AlB5N6 (space group P3m1), -3.6% biaxial strain in the (10-10) plane; DFT-r2SCAN; energy relative to the unstrained cell 53.16 meV/atom; mean in-plane stress, positive in tension -37.48 GPa
SnSi4Ge5 (space group Imm2, #44), under +2.25% shear between [100] and [001]; DFT-r2SCAN; energy relative to the unstrained cell 2.442 meV/atom; shear stress 1.524 GPa
In8Al2P8BiSb (space group Pm, #6), +2% (010) biaxial strain, out-of-plane dimension fixed; DFT-PBEsol; energy relative to the unstrained cell 9.070 meV/atom; mean in-plane stress, positive in tension 2.675 GPa
NbMoIr6 (space group P-6m2, #187), [1-100] axis strained uniaxially by +0.8%; PET-MAD-S 1.6 (machine-learned potential); energy relative to the unstrained cell 1.181 meV/atom; uniaxial stress, positive in tension 3.361 GPa
pyrite-type SiN2, biaxially strained by -2.4% in the (001) plane; GFN1-xTB (tight binding); energy relative to the unstrained cell 22.18 meV/atom; mean in-plane stress, positive in tension -20.30 GPa
BaSrBi4O12 (space group C2/m), +1.6% biaxial strain in the (001) plane; DFT-PBEsol; energy relative to the unstrained cell 2.130 meV/atom; mean in-plane stress, positive in tension 1.423 GPa
Ag5SbS4 (space group C2/m), +1% uniaxial strain along [100]; DFT-r2SCAN; energy relative to the unstrained cell 0.411 meV/atom; uniaxial stress, positive in tension 0.667 GPa
Bi2OS2 (space group P4/nmm, #129), biaxially strained by -2.25% in the (001) plane; r2SCAN+D3(BJ); energy relative to the unstrained cell 14.38 meV/atom; mean in-plane stress, positive in tension -4.673 GPa
pyrochlore Bi2Sn2O7 (space group Fd-3m, #227), [110] axis strained uniaxially by +2%; PET-MAD-S 1.6+D3(BJ) (machine-learned potential); energy relative to the unstrained cell 3.262 meV/atom; uniaxial stress, positive in tension 3.825 GPa
Rb2K2ZnP2 (space group R-3m, #166), [1-100] axis strained uniaxially by +1.2%; PET-OMat-S (machine-learned potential); energy relative to the unstrained cell 0.334 meV/atom; uniaxial stress, positive in tension 0.241 GPa
CaLaPt2Ni6B2 (space group P6/mmm, #191), biaxially strained by +1% in the (0001) plane; PET-OMat-S (machine-learned potential); energy relative to the unstrained cell 2.246 meV/atom; mean in-plane stress, positive in tension 2.577 GPa
Pt2Si3 (space group P63/mmc, #194), biaxially strained by +1% in the (10-10) plane; SevenNet-l3i5 (machine-learned potential); energy relative to the unstrained cell 0.620 meV/atom; mean in-plane stress, positive in tension 0.684 GPa